formula  system  functional  remark  quadrupole coupling C_Q of ¹⁷O [MHz]  field-gradient asymmetry η
amorphous InGaZnO4 of low density (5.53 g/cm³)  O atom (bonded to 1 In, 2 Ga and 1 Zn at 1.90 to 2.36 Å), defect-free, quenched sample 8  r²SCAN  such values missed their lab check; a learned potential made the glass  -2.40  0.45